[MACE-MPA-0 (machine-learned potential)] rhombohedral Si4GeSn3 [R3]: K0 = 47 GPa
[GGA-PBEsol] cubic SrMgTl2 [Fm-3m]: K0 = 37 GPa
[r²SCAN] tetragonal cadmium silicon diarsenide [P-4m2]: K0 = 67 GPa
[GAM] monoclinic Sr4P2ClBr [P2/m]: K0 = 30 GPa